unsupported 2-cation-layer (001) slab cleaved from ferroelectric o-Hf0.5Zr0.5O2 (Pca21), polar axis: c, cation order: alternating Hf/Zr planes, in-plane lattice: relaxed, areas: as cut, adsorbates: none, face labels: by as-cut polarization; r²SCAN on r²SCAN+rVV10 geometries (remark: not checked against measurements; the film left that phase as it relaxed, and what it became depends on the search); slab energy in excess of the bulk crystal divided by the total area of both surfaces 0.797 J/m^2; energy above the bulk monoclinic (P21/c) polymorph 712.9 meV per cation; vacuum level difference between the polar faces (positive minus negative) 0.00 eV
a free-standing (101) film of 6 cation layers cut from polar orthorhombic (Pca21) ZrO2, polar axis c, bare; one-shot HSE06 on r²SCAN+rVV10 orbitals and geometries (remark: not checked against measurements; includes the effect of the field from its faces' net charge; it may have no barrier to the lower form; only metastable); slab energy in excess of the bulk crystal divided by the total area of both surfaces 1.691 J/m^2; energy above the bulk monoclinic (P21/c) polymorph 714.7 meV per cation